First-principles data

With r²SCAN, we obtain for interstitial C in Ta2S (Pbcm) a binding energy of one added C atom of -0.51 eV, a volume that one added C atom takes up of 6.4 Å³ and a change of the cell's net moment with one C atom added of 0.00 μB.
With r2SCAN+rVV10, we obtain for a neutral vacant Sb site (Va_Sb) in MgSb₄Se₇ (P-3m1) a change of the net moment by a vacancy of 0.00 μB.
With r2SCAN+rVV10, against HSE06's band edges, we obtain for Sb on the Sr site (Sb_Sr) in Sr₄Bi₂O (I4mm) a defect's donor level, below the conduction-band bottom of 0.84 eV, a defect's acceptor level, above the valence-band top of 0.61 eV and a defect's deepest level, from the nearer band edge of 0.61 eV.
Calculations on ScGaO₃ (R3c) with r²SCAN yield a density of 5.10 g/cm³, an energy above competing phases of 57 meV/atom and a cohesive energy of 5.99 eV/atom.